DFT results

crystal	symmetry	case	functional	remark	result
LiCu$_2$TaSe$_3$S	No. 8	-	SevenNet-0 (machine-learned potential)	-	heat of formation -0.73 eV/atom
MgCdS$_2$	No. 115	Au-on-Mg substitution, on 1 of 8 sublattice sites	HSE06	-	energy of substitution 4.37 eV
Cu$_6$BiO$_8$	No. 225	neutral interstitial C, calculated in a cell of 30 atoms	PBEsol	-	mean density of states in a window of roughly ±0.4 eV centred on E$_F$ 0.480 states/eV per atom
Cr$_3$Pd$_7$	No. 12	(100) surface, d$_{slab}$ = 13.5 Å	r2SCAN	not the ground state	mean density of states in a window of roughly ±0.2 eV centred on E$_F$ 0.971 states/eV per atom; spin polarisation near the Fermi level 60.11 %; maximum spin magnetic moment on a single atom 3.748 Bohr magnetons
WTa4Nb2	Cm	-	PET-MAD-S 1.6 (machine-learned potential)	-	bulk elastic modulus 136 GPa
BaPt$_2$Cd$_4$	No. 136	-	HSE06	-	mean density of states in a window of roughly ±0.4 eV centred on E$_F$ 0.316 states/eV per atom
B2 YRh	Pm-3m	-	PBEsol	-	mean density of states in a window of roughly ±0.4 eV centred on E$_F$ 0.479 states/eV per atom; arithmetic mean of the Voigt and Reuss shear moduli 32.84 GPa; Hill Young's modulus E$_H$ 90.38 GPa; elastic tensor component C$_{11}$ 154.1 GPa; elastic tensor component C$_{12}$ 105.7 GPa; elastic tensor component C$_{44}$ 40.28 GPa
BaIrP	No. 198	C-on-P substitution, on 1 of 16 sublattice sites	BEEF-vdW	doubtful: it includes the strain energy of another functional's geometry	energy of substitution 3.30 eV
Y$_2$NiSi$_2$	No. 12	-	HSE03	-	calculated energy band gap 0.00 eV
BaSrPd$_2$P$_2$	No. 164	-	MACE-MPA-0 (machine-learned potential)	without LO-TO splitting	maximum zone-center phonon frequency (no LO-TO splitting) 215 cm^-1
Mn2SnF6	P-31m	(11-20) surface, 8.3 Å film	PBEsol	-	electron affinity (EA) 2.83 eV
MoPt$_5$	No. 189	-	PET-OMat-S (machine-learned potential)	-	average volume per atom 15.5 Å³ per atom
HfTiCrSi$_2$	No. 65	-	optB86b-vdW	doubtful: it includes the strain energy of another functional's geometry	heat of formation -0.61 eV/atom
MnCo2Sn	Fm-3m	Cr substituting for Mn, 1 in 8	PBEsol+DMFT	-	max. long-lived d moment (PM state) 3.524 Bohr magnetons; largest unscreened (instantaneous) d-shell local moment 3.680 Bohr magnetons
ZrCoGa$_2$	No. 63	(010) surface, d$_{slab}$ = 9.4 Å	MACE-MPA-0 (machine-learned potential)	-	γ$_{surf}$ 1.70 J/m^2
Ga2SSe2	Cm	(010) surface, 11.3 Å film	r2SCAN	-	electron affinity (EA) 4.05 eV
Ru4Co	-	(0001) film, about 11 Å thick ({111} on the underlying cubic axes), with Cu for the outermost Ru	HSE06	-	calculated energy band gap 0.00 eV
Cd$_2$Zn$_2$S$_3$Se	No. 42	Te-on-S substitution (site 2 of 2), on 1 of 12 sublattice sites	r2SCAN+D3(BJ)-ATM	doubtful: it includes the strain energy of another functional's geometry	energy of substitution 1.13 eV
MgTi$_4$InC$_2$	No. 187	Au-on-Mg substitution, on 1 of 4 sublattice sites	BEEF-vdW	-	mean density of states in a window of roughly ±0.4 eV centred on E$_F$ 0.625 states/eV per atom
Ba$_2$PtGa	No. 160	(11$\bar{2}$0) surface, d$_{slab}$ = 9.0 Å	MVS	-	work function φ 2.49 eV
In$_2$Te	-	slab cut parallel to the (100) plane, ca. 9 Å thick, outermost indium exchanged for silver	PBEsol	-	mean density of states in a window of roughly ±0.2 eV centred on E$_F$ 0.525 states/eV per atom
Mn$_2$Ni$_3$Cu$_3$	No. 155	-	r2SCAN	-	average volume per atom 12.0 Å³ per atom
Zr4TeSSe6	Pm	-	r2SCAN+D3(BJ)	-	S–neighbour distance averaged over the 3 closest atoms 2.569 Å; Te–neighbour distance averaged over the 3 closest atoms 2.897 Å
Mg$_2$PdAu$_8$	No. 12	-	PET-OMAD-S (machine-learned potential)	-	average volume per atom 16.6 Å³ per atom